Calculated properties

formula, symmetry, functional, remark, result
In2Al2P3Sb, Cm, SevenNet-l3i5 (machine-learned potential), -, volume 25.7 Å³/atom
Zr3ScAu4, "I4mm, No. 107", WC, -, density of states within about 0.2 eV of the Fermi level 0.636 states/eV per atom
LaNi2PN, "Cmcm, No. 63", PBEsol, -, lowest optical phonon at the zone centre (negative if imaginary) 112.0 cm⁻¹
In, "Cmcm, No. 63", vdW-DF-C09, doubtful, mean Fermi velocity 13.30 10⁵ m/s